DFT results

O<sub>2</sub> on Ti(0001) precovered with 3/4 ML O / r²SCAN (VASP, free layers: 2, k points: 12, layers: 4) / barrier to O<sub>2</sub> dissociation: 0.00 eV / O<sub>2</sub> dissociative adsorption energy E<sub>ads</sub>: -10.2 eV / initial work function before O<sub>2</sub> adsorbs: 4.68 eV
O<sub>2</sub> on 1/4 ML O/Rh(111) under -2% lattice strain / r²SCAN (our DFT code, free layers: 2, k points: 12, layers: 4) / barrier to O<sub>2</sub> dissociation: 0.00 eV / O<sub>2</sub> dissociative adsorption energy E<sub>ads</sub>: -2.80 eV / initial work function before O<sub>2</sub> adsorbs: 5.82 eV